Computed values

## 2,2,6,6-tetramethyl-3,5-heptanedione (enol) adsorbed on amorphous SiO2 with 4.1 Si-CH3 per nm², coverage 0.34 per nm², reacted: C12H23O2 (with CH3 from the surface, on Si)
RPBE-D3//r²SCAN+rVV10 results
remark: not checked against measurements; one small patch, and a learned potential made the glass; other products may be lower
reactive adsorption energy E_ads vs. gas-phase adsorbate (more negative = stronger binding): -0.80 eV

## Co(CO)3(NO) adsorbed on Si(100)-(2×1), with one OH and one H on each dimer, and every OH on the same side of the row, coverage 0.85 per nm², reacted: CoC3HNO4 (with H from the surface, on Si)
HSE06-D3//r²SCAN+rVV10 results
remark: not checked against measurements; other products may be lower
reactive adsorption energy E_ads vs. gas-phase adsorbate (more negative = stronger binding): -2.18 eV